SnGeO4 (P21/c), +1.6% biaxial strain in the (001) plane / DFT (PBEsol) / energy relative to the unstrained structure: 6.581 meV atom⁻¹ / ⟨σ_∥⟩ (tension positive): 6.515 GPa